DFT (r2SCAN) predicts that W2GaC [R-3m] has a volume of 13.1 Å³/atom. MS-PBEl gives tetragonal Pt3Ni3GeSi2 [I-4m2] (at a pressure of 6 GPa) a volume of 13.8 Å³/atom.